{"compound": "Mg6S3Te2Se", "space_group": "P31m", "system": "-0.5% biaxial strain in the (0001) plane", "method": "DFT-PBE", "unit-cell edge length a [angstrom]": 7.349, "unit cell dimension c [angstrom]": 6.926, "mass per unit volume [g/cm^3]": 2.954, "mean distance to the closest neighbouring atom [angstrom]": 2.534, "shortest Te–neighbor distance in the first coordination shell [angstrom]": 2.738, "largest Te–ligand distance in the first coordination shell [angstrom]": 2.818}
{"compound": "ScTaPd6", "space_group": "P4/mmm", "system": "+4.5% uniaxial strain along [001], other dimensions held", "method": "DFT-PBEsol", "energy relative to the unstrained structure [meV atom⁻¹]": 25.24, "σ (uniaxial, tension positive) [GPa]": 11.79}
{"compound": "tungsten(IV) sulfide", "system": "two-dimensional (2D) nanosheet, uniaxial Δa/a0 = +4.5%, with a the shortest lattice vector", "method": "MACE-MPA-0 (machine-learned potential)", "lowest zone-center optical phonon frequency (negative if imaginary) [1/cm]": 252.4}
{"compound": "orthorhombic Hf₂Ti₃C₂N₃", "space_group": "Imm2", "system": "biaxial ε∥ = +1%, (001) plane", "method": "DFT-r2SCAN", "largest Hf–ligand distance in the first coordination shell [angstrom]": 2.315, "ε⊥ (normal to the (001) plane) [%]": -0.491}
{"compound": "trigonal AlIn₂P₂As", "space_group": "P3m1", "method": "GFN1-xTB (tight binding)", "VRH shear modulus G [GPa]": 23.04, "modulus of elasticity (Hill average) [GPa]": 61.61, "elastic constant C11 [GPa]": 95.91, "elastic constant C12 [GPa]": 48.01, "elastic constant C13 [GPa]": 42.60, "elastic constant C33 [GPa]": 109.1}
{"compound": "hexagonal B₂NP", "space_group": "P-6m2", "method": "HSEsol", "calculated electronic band gap [eV]": 0.8}
{"compound": "ZrTi2Zn2Sn2", "space_group": "Fmmm", "method": "DFT (LDA)", "atomic volume [Å³/atom]": 17}
{"compound": "tetragonal AlH₂F", "space_group": "P4/mmm", "method": "DFT-PBE", "atomic volume [Å³/atom]": 11}
{"compound": "L12 In₃Sc", "system": "biaxial ε∥ = -1%, (111) plane", "method": "DFT-r2SCAN", "energy relative to the unstrained structure [meV atom⁻¹]": 1.826, "average in-plane stress (tensile positive) [GPa]": -1.197}
{"compound": "monoclinic CuAuTl₂O₂", "space_group": "C2/m", "method": "DFT-PBEsol", "lowest zone-center optical phonon frequency (negative if imaginary) [1/cm]": 41.60}
{"compound": "orthorhombic Cr₂LiNaF₈", "space_group": "Immm", "system": "under biaxial strain of +2.4% in the (100) plane, other dimensions fixed", "method": "DFT-PBEsol", "maximum local spin moment [μB]": 2.330, "energy relative to the unstrained structure [meV atom⁻¹]": 4.250, "average in-plane stress (tensile positive) [GPa]": 2.244}
{"compound": "calcite-type aluminium orthoborate", "method": "HSEsol", "calculated Eg^dir [eV]": 7.932}
{"compound": "tetragonal scandium orthotantalate", "space_group": "P-4m2", "method": "DFT-PBEsol", "remark": "doubtful", "average electron effective mass [mₑ]": 0.64}
{"compound": "ZnPb2O3", "space_group": "P4/nmm", "method": "rev-vdW-DF2", "atomic volume [Å³/atom]": 19}
{"compound": "Cd2HgS2Se", "space_group": "P3m1", "system": "at 1 GPa", "method": "HSE06@PBE", "calculated electronic band gap [eV]": 1.0}
{"compound": "monoclinic NiPtFe₂", "space_group": "C2/m", "method": "RPBE", "calculated electronic band gap [eV]": 0.0}